Relaxed structures from a DFT study of the aqueous cleavage of the Sc-N bond of ScF2(H2O)-NHSc(OH)2(H2O) (a cluster model of ScN) by acid hydrolysis with H3O⁺; 3 further explicit waters, hydrolysis

They can include metastable forms and fragments. Learned potentials proposed many of the starting structures.

The reactants' complex (2 F, 16 H, 1 N, 8 O and 2 Sc atoms, charge +1, singlet), relaxed in B3LYP-D4 in a continuum of water:
29
pbc="F F F"
O 1.554 -3.11 -1.871
Sc 0.606 -1.577 -1.124
O -0.9 -0.463 -1.865
O 2.168 -0.197 -1.841
N 1.089 -0.77 0.828
Sc 0.755 1.389 1.123
O -1.243 0.856 1.915
F 2.346 1.673 -0.016
F 1.459 1.544 2.908
O -0.937 -2.85 -0.175
O -0.475 1.822 -0.677
O 0.328 3.595 1.361
O -2.603 -0.716 0.219
H 1.172 -3.872 -2.327
H -1.201 -0.46 -2.785
H 3.027 -0.563 -2.105
H 2.353 0.565 -1.229
H 2.086 -0.927 1.014
H -1.283 0.464 2.801
H -1.818 0.288 1.328
H -0.693 -3.487 0.516
H -1.686 -2.313 0.175
H 0.21 4.167 0.587
H -0.684 1.003 -1.229
H -1.322 2.267 -0.523
H 0.834 4.114 2.007
H 0.591 -1.289 1.556
H -2.173 -0.524 -0.656
H -3.559 -0.629 0.088

The products' complex (2 F, 16 H, 1 N, 8 O and 2 Sc atoms, charge +1, singlet), relaxed in B3LYP-D4 in a continuum of water:
29
pbc="F F F"
O 0.722 0.263 -1.942
Sc 1.168 1.378 -0.332
O -0.702 1.753 0.219
O 2.417 2.563 -1.701
N 2.015 2.977 1.124
Sc -1.453 -2.437 0.339
O -1.705 -0.433 1.19
F -1.375 -4.153 -0.546
F -1.792 -3.079 2.136
O 1.907 -0.093 0.802
O -1.236 -1.334 -1.545
O -3.622 -2.337 -0.17
O 0.675 -2.303 0.54
H -4.125 -3.166 -0.226
H -0.967 2.51 0.76
H 2.964 3.348 -1.541
H 2.459 2.376 -2.652
H 3.038 2.976 1.183
H -1.337 0.437 0.815
H -1.739 -0.336 2.153
H 2.164 0.052 1.724
H 1.334 -0.053 -2.621
H -4.188 -1.712 0.312
H -0.449 -0.7 -1.729
H -2.022 -0.93 -1.942
H 1.742 3.934 0.882
H 1.672 2.812 2.075
H 1.188 -1.413 0.659
H 1.246 -2.9 0.034

The reactants' complex (2 F, 16 H, 1 N, 8 O and 2 Sc atoms, charge +1, singlet), relaxed in B3LYP-D4 in a continuum of water:
29
pbc="F F F"
O -0.811 -1.481 -1.268
Sc 0.635 -0.097 -1.291
O 1.869 -0.941 0.033
O -0.363 1.124 -2.923
N -0.282 1.266 0.153
Sc -1.162 0.545 2.034
O -1.83 -1.356 1.09
F -0.492 1.907 3.244
F -2.918 1.316 1.712
O 2.287 1.371 -1.781
O -1.917 -0.57 3.87
O 0.716 -0.626 2.323
O 1.503 -1.08 -3.139
H -1.465 -1.585 -1.973
H -1.606 -0.294 4.748
H -1.216 1.552 -2.746
H -0.442 0.724 -3.804
H -1.008 1.821 -0.314
H -2.784 -1.527 1.071
H -1.493 -1.468 0.133
H 2.888 1.644 -1.069
H 2.071 2.18 -2.272
H 1.253 -0.774 1.47
H -1.878 -1.54 3.869
H 2.831 -0.851 0.046
H 1.338 -0.305 2.993
H 0.439 1.947 0.414
H 1.431 -2.045 -3.218
H 2.409 -0.858 -3.405
